DFT results

Compound, Symmetry, Case, Functional, Result
orthorhombic TiB₄, "Immm, #71", "wavelength: 350, thickness: 10", GGA-PBEsol, "smallest principal value of ħω_p 3.67 eV; second-largest principal plasma energy ħω_p as a fraction of the largest 0.97; reflectance (350 nm) 38 %; Q_LSP (−ε′/ε″) at 350 nm 0.00; L* 76; a* (+ red, − green) 0.00"
triclinic Zn₆Mn₅Ge₃N₁₄, "P1, #1", -, r²SCAN, ρ 5.67 g/cm^3; energy relative to the most stable decomposition products 131 meV/atom; cohesive energy 3.93 eV atom⁻¹